According to r2SCAN meta-GGA, scheelite CaWO$_{4}$ (uniaxial strain ε = -1% along [001]) has a lowest Γ-point phonon frequency excluding acoustic modes (imaginary reported as negative) of 86.91 cm-1, a ⟨ε$_{∞}$⟩ of 3.623, a long-wavelength refractive index n$_{∞}$ averaged over polarisation directions of 1.903 and an optical birefringence (extraordinary minus ordinary) of 0.010. Experimentally, unstrained CaWO4 (scheelite, I41/a) has an electronic permittivity of 3.65 (in the basal plane), a refractive index of 1.9 (at 589 nm) and a size of the birefringence of 0.017 (at 589 nm). According to HSE06 hybrid DFT, SrAu5 (space group P6/mmm) has a lowest Γ-point phonon frequency excluding acoustic modes (imaginary reported as negative) of 41.89 cm-1. At the GGA-PBEsol level, SrCaO2 (space group I41/amd) shows a lowest Γ-point phonon frequency excluding acoustic modes (imaginary reported as negative) of 141.2 cm-1, a ⟨ε$_{∞}$⟩ of 3.869, a long-wavelength refractive index n$_{∞}$ averaged over polarisation directions of 1.967 and an optical birefringence (extraordinary minus ordinary) of 0.001. According to GGA-PBEsol, Sc$_{2}$Si$_{2}$O$_{7}$ (space group No. 14) has a lowest Γ-point phonon frequency excluding acoustic modes (imaginary reported as negative) of 92.29 cm-1, a ⟨ε$_{∞}$⟩ of 3.639 and a long-wavelength refractive index n$_{∞}$ averaged over polarisation directions of 1.908. In the lab, Sc2Si2O7 (thortveitite, C2/m) shows a refractive index of 1.793 (single crystal, at 589 nm, middle principal value). According to GGA-PBEsol, Sr3Sc2O6 (space group I4/mmm) (-2.4% biaxial strain in the (001) plane) has a lowest Γ-point phonon frequency excluding acoustic modes (imaginary reported as negative) of 77.16 cm-1, a ⟨ε$_{∞}$⟩ of 4.120, a long-wavelength refractive index n$_{∞}$ averaged over polarisation directions of 2.030 and an optical birefringence (extraordinary minus ordinary) of -0.023. At the r2SCAN meta-GGA level, ordered Mg$_{0.4}$Zn$_{0.6}$S$_{0.6}$Te$_{0.4}$ (space group No. 160) shows a lowest Γ-point phonon frequency excluding acoustic modes (imaginary reported as negative) of 29.78 cm-1. According to GGA-PBEsol, Al2WO6 (space group P-31m) (-3.6% biaxial strain in the (0001) plane, other dimensions held) has a lowest Γ-point phonon frequency excluding acoustic modes (imaginary reported as negative) of 268.8 cm-1, a ⟨ε$_{∞}$⟩ of 5.197, a long-wavelength refractive index n$_{∞}$ averaged over polarisation directions of 2.280 and an optical birefringence (extraordinary minus ordinary) of 0.195. At the PET-OMAD-S (machine-learned potential) level, Ga$_{3}$In$_{2}$S$_{2}$ (space group No. 166) shows a lowest Γ-point phonon frequency excluding acoustic modes (imaginary reported as negative) of -81.30 cm-1. According to r²SCAN+D3(BJ)-ATM, Ca2ZrTiO6 (space group C2/m) (on the lattice of Sr2ZrTiO6) has a lowest Γ-point phonon frequency excluding acoustic modes (imaginary reported as negative) of -52.19 cm-1, a ⟨ε$_{∞}$⟩ of 4.879 and a long-wavelength refractive index n$_{∞}$ averaged over polarisation directions of 2.209. At the r2SCAN meta-GGA level, InGa$_{2}$B$_{2}$N$_{5}$ (space group No. 160) (external pressure of 1.5 GPa) shows a lowest Γ-point phonon frequency excluding acoustic modes (imaginary reported as negative) of 62.80 cm-1. At the HSE06 hybrid DFT level, Nb$_{2}$Mo$_{3}$ (space group No. 139) shows a lowest Γ-point phonon frequency excluding acoustic modes (imaginary reported as negative) of 107.8 cm-1. According to r2SCAN meta-GGA, NaHgBiBr3Cl3 (space group P1) has a lowest Γ-point phonon frequency excluding acoustic modes (imaginary reported as negative) of 30.50 cm-1, a ⟨ε$_{∞}$⟩ of 3.365 and a long-wavelength refractive index n$_{∞}$ averaged over polarisation directions of 1.835.